First-principles data

Task: estimate the hybrid DFT (HSE06) result for a V_Te^{0} center (site 2 of 2) in triclinic ordered Sc3SiTe1.5Se0.5 in P-1 (36-atom cell, chemical potentials of the pure elements) (remark: doubtful: it includes the strain energy of another functional's geometry).
Answer: E_form 3.79 eV

Q: What does DFT (PBEsol) give for a V_O^{0} center (site 2 of 7) in monoclinic LiInP2O7 in P21 (44-atom cell, chemical potentials of the pure elements)?
A: The E_form is 4.29 eV.

Task: estimate the hybrid DFT (HSE06) result for a V_In^{0} center (site 4 of 5) in rhombohedral In5Ga2As2Sb5 in R3m (42-atom cell, chemical potentials of the pure elements) (remark: doubtful: it includes the strain energy of another functional's geometry).
Answer: E_form 2.87 eV

Task: estimate the DFT (PBEsol) result for a V_Cu^{0} center (site 2 of 5) in orthorhombic SrMgCu10 in Pmmm (24-atom cell, chemical potentials of the pure elements).
Answer: E_form 1.17 eV

Q: What does r2SCAN+D3(BJ)-ATM give for an O_i^{0} center in triclinic AlSeO4F in P-1 (28-atom cell, chemical potentials of the pure elements)?
A: The E_form is 2.66 eV.

Task: estimate the PET-MAD-S 1.6 (machine-learned potential) result for a V_P^{0} center (7-fold site) in trigonal MgAuP in P3m1 (24-atom cell, chemical potentials of the pure elements).
Answer: E_form 2.11 eV

Task: estimate the PET-OMAD-S (machine-learned potential) result for a V_N^{0} center in hexagonal Y4SnN2S in P-6m2 (32-atom cell, chemical potentials of the pure elements).
Answer: E_form 4.54 eV

Task: estimate the r2SCAN+SOC result for a V_Cr^{0} center in tetragonal MoCr4 in I4/m (Mo-rich case, periodic cell with 25 atoms) (remark: doubtful: it includes the strain energy of another functional's geometry).
Answer: E_form 3.06 eV